Calculated properties

## Mo₃B₂ (P4/mbm)
r2SCAN results
remark: −1.47 eV on another face
adsorption energy of NH3 by r2SCAN: -1.19 eV

## SrCu₄As₂ (R-3m)
r2SCAN results
adsorption energy of NH3 by r2SCAN: -0.78 eV
adsorption energy of H2O less that of NH3 by r2SCAN: -0.007 eV

## B2 WMo (Pm-3m), (110) surface, slab: large
r2SCAN results
adsorption energy of NH3 by r2SCAN: -1.07 eV
adsorption energy of H2O less that of NH3 by r2SCAN: 0.391 eV

## YPS (Pnma), (001) face, slab: large
r2SCAN results
adsorption energy of NH3 by r2SCAN: -1.02 eV

## LiErTe₂ (P-42₁m), (001) face
r2SCAN results
adsorption energy of NH3 by r2SCAN: -1.38 eV

## C15 YIr2 (Fd-3m)
r2SCAN results
adsorption energy of NH3 by r2SCAN: -1.27 eV
adsorption energy of H2O less that of NH3 by r2SCAN: 0.034 eV

## PrZrN₂ (R-3m), (10-14) face, slab: large
r2SCAN results
adsorption energy of NH3 by r2SCAN: -0.61 eV

## NiGa₂O₄ (Imma), (110) face
r2SCAN results
adsorption energy of NH3 by r2SCAN: -1.43 eV